HSE06@PBE predicts that GaAl2As2P(010) in Cm (10.0 Å thick) has an ionization potential (IP) of 5.74 eV. PET-OMAD-S (machine-learned potential) predicts that TaNbCN in P3m1 has an elastic modulus C44 of 152.5 GPa, a Voigt-Reuss-Hill Poisson ratio ν_VRH of 0.263, an isotropic aggregate V_P of 6.771 km/s, a speed of sound (shear waves, polycrystal) of 3.838 km/s and a Debye temperature from elastic constants of 577.4 K. r2SCAN meta-GGA gives the (110) face of cassiterite (stannic oxide) (13.5 Å thick) (remark: doubtful: it includes the strain energy of another functional's geometry) a surface energy of 1.35 J/m². DFT (PBEsol) predicts that Sb2SSeTe in P21/m (remark: doubtful) has a shear modulus (VRH average) of 18.17 GPa, a Hill Young's modulus E_H of 44.76 GPa, a Voigt-Reuss-Hill Poisson ratio ν_VRH of 0.231, an isotropic aggregate V_P of 3.010 km/s, a speed of sound (shear waves, polycrystal) of 1.779 km/s and a Debye temperature from elastic constants of 193.5 K. DFT (PBEsol) predicts that ordered In0.25Ga0.25Al0.5Sb(010) in Cm (4.4 Å thick) has a surface energy of 0.47 J/m². DFT (PBE) predicts that neutral antisite tin on the lead sublattice in PbSnS2 in R-3m (28-atom simulation cell, with respect to the elemental phases) has a defect formation energy of 0.27 eV. DFT (PBE) predicts that monoclinic zirconium dioxide(100) (5.1 Å thick) (remark: doubtful: it includes the strain energy of another functional's geometry) has a surface energy of 1.33 J/m². Experiment gives ZrO2 (monoclinic, P21/c) a mean surface energy of 1.9 J/m² (surface enthalpy, derived from experimental data). rev-vdW-DF2 predicts that ordered Si1.5Sn0.5C(11-20) in P3m1 (3.5 Å thick) (remark: doubtful: it includes the strain energy of another functional's geometry) has a surface energy of 0.74 J/m². PBE+D3(BJ) gives W3MoTe8 in Pm a density of electronic states g(E) within roughly 0.4 eV on either side of the Fermi level of 0.311 states/eV per atom. DFT (PBE) predicts that Pt3Pd2Ni3Si4 in Pm has an average volume per atom of 13.5 Å³/atom. SCAN predicts that MgZnSSe in P3m1 (remark: doubtful: it includes the strain energy of another functional's geometry) has a ΔE_f of -1.21 eV/atom. r²SCAN+D3(BJ) predicts that an isolated sheet of Sb3GaSe2S2Te2 (remark: doubtful) has a CBM depth below vacuum of 4.55 eV. DFT (PBE) gives In substituting for Cd in alpha-CdSO4 in Pmn21 (1 in 4) (remark: doubtful) a total magnetic moment per cell of 0.316 μB and a maximum local spin moment of 0.142 μB. r2SCAN meta-GGA predicts that a manganese dopant on a lithium site (site 1 of 2) in ordered LiTa0.5Nb0.5O3 in R3 (1 of 8 replaced) has a ΔE_sub of 2.35 eV. MACE-MPA-0 (machine-learned potential) predicts that a silver dopant on a lead site in beta-lead(II) fluoride (1 of 8 replaced) has a ΔE_sub of 3.67 eV. DFT (PBEsol) predicts that Nb2GeS(010) in Imm2 (3.5 Å thick) has a mean NN distance of 2.419 angstrom, a height difference between the highest and lowest nuclei in the film of 4.968 angstrom and a shortest interatomic distance of 2.381 angstrom. HSE06@PBE predicts that InAlO3(11-20) in R3m (11.4 Å thick) has a computed E_g (direct) of 3.261 eV. DFT (PBE) gives ZrGa2(010) in Cmmm (13.0 Å thick) a vacuum work function of 3.86 eV. r2SCAN meta-GGA gives SnGeSiN4 in P21/m (remark: doubtful) a ΔE_f of -0.35 eV/atom. PBEsol+D3(BJ) predicts that antifluorite magnesium stannide(111) in Fm-3m (7.8 Å thick) has a computed E_g (direct) of 1.148 eV. Measurements on bulk Mg2Sn (Fm-3m) find a smallest direct gap of 1.2 eV. SevenNet-l3i5 (machine-learned potential) gives a nitrogen dopant on a phosphorus site in ordered AlP0.5As0.5 in R3m (1 of 7 replaced) a ΔE_sub of 0.08 eV. PET-OMAD-S (machine-learned potential) gives RhPt(11-20) in R-3m (9.5 Å thick) a surface energy of 2.41 J/m². DFT (PBE) gives iron in I4/mmm a density of electronic states g(E) within roughly 0.4 eV on either side of the Fermi level of 1.272 states/eV per atom and a maximum local spin moment of 1.585 μB. In the lab, Fe (γ (fcc), Fm-3m) shows an ordered moment of 0.7 μB (for Fe, approximate, metastable γ-Fe at low temperature). HSE06@PBE predicts that Ga3PAs2(010) in Imm2 (11.8 Å thick) has a computed E_gap of 1.58 eV.